Calculated properties

Calculations on KO3Pt (space group Pm-3m) with r2SCAN yield an atomic volume of 13 Å³ per atom.

Calculations on AlBNa2S4 (space group C2) with r2SCAN+rVV10 yield a wavenumber of the lowest optical phonon at the Γ point of 82 cm⁻¹, a highest zone-centre vibrational frequency including the LO shift of 667 cm⁻¹ and an average frequency ω_avg of the polar lattice vibrations of 114 cm⁻¹.

Calculations on P4S5 (space group P21/m) with r2SCAN yield an E_f of -0.2 eV atom⁻¹. Experiment gives P4S5 (P21) a formation enthalpy of -72.8 kcal/mol (298 K).

With r2SCAN+D4, averaged at 300 K, we obtain for BiBr3 (space group Cmcm) an average hole effective mass of 0.38 m_e.

With r2SCAN+rVV10, we obtain for MgRhH (space group P4/mmm) a width of the energy window where the principal components of Re ε differ in sign of 0.00 eV, a CIELAB chroma C*ab of 5, a perceptual lightness L* of 80, an a* of -2, a b* (yellowness/blueness) of 5 and a lowest principal plasma energy of 3.88 eV.

Calculations on LiNaO4U (space group Pnma) with r2SCAN yield an electronic dielectric constant of 4.02, a wavenumber of the lowest optical phonon at the Γ point of 57 cm⁻¹, a highest zone-centre vibrational frequency including the LO shift of 811 cm⁻¹, a wavenumber of the lowest infrared-active vibration of 113 cm⁻¹ and a birefringence in the static limit of 1.26.

Calculations on AlHf2MgN4 (space group I-4m2) with PET-OMAD, quasi-harmonic to first order (on a structure that the potential relaxed and DFT didn't) yield an αL (directional avg., 300 K, ML potential) of 5.3 10⁻⁶/K, a mean linear thermal expansion coefficient from 300 to 1000 K predicted by a machine-learning potential of 6.4 10⁻⁶/K, an average Grüneisen parameter at room temperature from a machine-learning potential of 1.29, a linear thermal expansion coefficient along the a axis at room temperature from a machine-learning potential of 5.6 10⁻⁶/K, an αb (300 K, MLIP) of 5.6 10⁻⁶/K and a thermal expansion coefficient along the c axis at room temperature from a machine-learned potential of 4.6 10⁻⁶/K.

With Boltzmann equation in r2SCAN, we obtain for BBe2CsF2O3 (space group R32) (temperature: 300) a r²SCAN-calculated mean κph at room temperature of 3.29 W/(m·K), a r2SCAN BTE phonon thermal conductivity κph in the direction of poorest heat conduction at room temperature of 1.38 W/(m·K), a κph anisotropy ratio (max/min, 300 K, r2SCAN-BTE) of 3.06, a mean ratio of phonon line width to phonon frequency at room temperature (DFT-BTE, r2SCAN) of 3.8 % and a coherence fraction κC/(κP + κC) at room temperature from r2SCAN BTE calculations of 7 %.